- Bi1 C2 O6 Tl1 in C2/c: r2SCAN shifted to the HSE06 gap+SOC direct absorption edge (α = 1 μm⁻¹) 4.23 eV, calculated absorption onset relative to the band gap 0.00 eV, direct absorption edge (α = 10 μm⁻¹) 4.58 eV, coefficient of direct absorption for 589 nm light 0.00 per μm, ideal solar conversion efficiency of a 0.5 micron thick PV cell without phonon-assisted absorption 0.0 %
- Ba2 Co1 Cs1 O4 in Cmcm: r2SCAN+U shifted to the HSE06 gap direct absorption edge (α = 1 μm⁻¹) 3.17 eV, calculated absorption onset relative to the band gap 0.24 eV, direct absorption edge (α = 10 μm⁻¹) 3.89 eV, coefficient of direct absorption for 589 nm light 0.00 per μm, ideal solar conversion efficiency of a 0.5 micron thick PV cell without phonon-assisted absorption 3.4 %
- Rb3Sr2US6 in C2/m: r2SCAN+rVV10 shifted to the HSE06 gap direct absorption edge (α = 1 μm⁻¹) 3.52 eV, calculated absorption onset relative to the band gap 0.70 eV, direct absorption edge (α = 10 μm⁻¹) 3.84 eV, coefficient of direct absorption for 589 nm light 0.00 per μm, ideal solar conversion efficiency of a 0.5 micron thick PV cell without phonon-assisted absorption 1.6 %
- B2 Mg1 O7 U1 in Pbcm: r2SCAN shifted to the HSE06 gap direct absorption edge (α = 1 μm⁻¹) 4.52 eV, calculated absorption onset relative to the band gap 0.15 eV, direct absorption edge (α = 10 μm⁻¹) 4.76 eV, coefficient of direct absorption for 589 nm light 0.00 per μm, ideal solar conversion efficiency of a 0.5 micron thick PV cell without phonon-assisted absorption 0.0 %
- TlSmSnBr6 in P312: r2SCAN+rVV10 shifted to the HSE06 gap (remark: 4f levels left out) direct absorption edge (α = 1 μm⁻¹) 4.03 eV, calculated absorption onset relative to the band gap 0.13 eV, direct absorption edge (α = 10 μm⁻¹) 4.04 eV, coefficient of direct absorption for 589 nm light 0.00 per μm, ideal solar conversion efficiency of a 0.5 micron thick PV cell without phonon-assisted absorption 0.0 %
- C11H12N2O3S in P-1: r2SCAN+rVV10 shifted to the HSE06 gap direct absorption edge (α = 1 μm⁻¹) 3.75 eV, calculated absorption onset relative to the band gap 0.09 eV, direct absorption edge (α = 10 μm⁻¹) 4.25 eV, coefficient of direct absorption for 589 nm light 0.00 per μm, ideal solar conversion efficiency of a 0.5 micron thick PV cell without phonon-assisted absorption 0.3 %
- C$_4$H$_7$O$_3$N in Pc: r2SCAN+rVV10 shifted to the HSE06 gap direct absorption edge (α = 1 μm⁻¹) 6.84 eV, calculated absorption onset relative to the band gap 0.14 eV, direct absorption edge (α = 10 μm⁻¹) 7.08 eV, coefficient of direct absorption for 589 nm light 0.00 per μm, ideal solar conversion efficiency of a 0.5 micron thick PV cell without phonon-assisted absorption 0.0 %
- Cd1 Cl8 Ge2 Pb1 in P$\bar{1}$: r2SCAN+rVV10 shifted to the HSE06 gap direct absorption edge (α = 1 μm⁻¹) 3.95 eV, calculated absorption onset relative to the band gap 0.09 eV, direct absorption edge (α = 10 μm⁻¹) 4.25 eV, coefficient of direct absorption for 589 nm light 0.00 per μm, ideal solar conversion efficiency of a 0.5 micron thick PV cell without phonon-assisted absorption 0.0 %
- H2 O6 P2 Pu1 in P$\bar{3}$m1: r2SCAN+rVV10 shifted to the HSE06 gap direct absorption edge (α = 1 μm⁻¹) 4.05 eV, calculated absorption onset relative to the band gap 0.58 eV, direct absorption edge (α = 10 μm⁻¹) 4.68 eV, coefficient of direct absorption for 589 nm light 0.00 per μm, ideal solar conversion efficiency of a 0.5 micron thick PV cell without phonon-assisted absorption 0.3 %
- MgCr2O6 in C2/m: r2SCAN+U shifted to the HSE06 gap direct absorption edge (α = 1 μm⁻¹) 3.04 eV, calculated absorption onset relative to the band gap 0.47 eV, direct absorption edge (α = 10 μm⁻¹) 3.16 eV, coefficient of direct absorption for 589 nm light 0.00 per μm, ideal solar conversion efficiency of a 0.5 micron thick PV cell without phonon-assisted absorption 3.3 %
- α-NaNH2 in Fddd: r2SCAN shifted to the HSE06 gap direct absorption edge (α = 1 μm⁻¹) 3.35 eV, calculated absorption onset relative to the band gap 0.03 eV, direct absorption edge (α = 10 μm⁻¹) 5.33 eV, coefficient of direct absorption for 589 nm light 0.00 per μm, ideal solar conversion efficiency of a 0.5 micron thick PV cell without phonon-assisted absorption 1.9 %
- Cu1 O14 S2 Te2 Y2 in P$\bar{1}$: r2SCAN shifted to the HSE06 gap direct absorption edge (α = 1 μm⁻¹) 4.69 eV, calculated absorption onset relative to the band gap 0.34 eV, direct absorption edge (α = 10 μm⁻¹) 6.55 eV, coefficient of direct absorption for 589 nm light 0.00 per μm, ideal solar conversion efficiency of a 0.5 micron thick PV cell without phonon-assisted absorption 0.0 %
- O8 P2 Pb1 Pt1 in C2/m: r2SCAN shifted to the HSE06 gap direct absorption edge (α = 1 μm⁻¹) 3.47 eV, calculated absorption onset relative to the band gap 0.18 eV, direct absorption edge (α = 10 μm⁻¹) 4.56 eV, coefficient of direct absorption for 589 nm light 0.00 per μm, ideal solar conversion efficiency of a 0.5 micron thick PV cell without phonon-assisted absorption 1.1 %
- Be2 F8 Ga1 K1 in C2/m: r2SCAN shifted to the HSE06 gap direct absorption edge (α = 1 μm⁻¹) 8.77 eV, calculated absorption onset relative to the band gap 0.15 eV, direct absorption edge (α = 10 μm⁻¹) 9.99 eV, coefficient of direct absorption for 589 nm light 0.00 per μm, ideal solar conversion efficiency of a 0.5 micron thick PV cell without phonon-assisted absorption 0.0 %
- C21H16N2 in P-1: r2SCAN+rVV10 shifted to the HSE06 gap direct absorption edge (α = 1 μm⁻¹) 4.32 eV, calculated absorption onset relative to the band gap 0.17 eV, direct absorption edge (α = 10 μm⁻¹) 4.61 eV, coefficient of direct absorption for 589 nm light 0.00 per μm, ideal solar conversion efficiency of a 0.5 micron thick PV cell without phonon-assisted absorption 0.0 %
- As1 Cs1 Rb2 S4 in I$\bar{4}$2m: r2SCAN+rVV10 shifted to the HSE06 gap direct absorption edge (α = 1 μm⁻¹) 3.81 eV, calculated absorption onset relative to the band gap 0.53 eV, direct absorption edge (α = 10 μm⁻¹) 4.36 eV, coefficient of direct absorption for 589 nm light 0.00 per μm, ideal solar conversion efficiency of a 0.5 micron thick PV cell without phonon-assisted absorption 0.5 %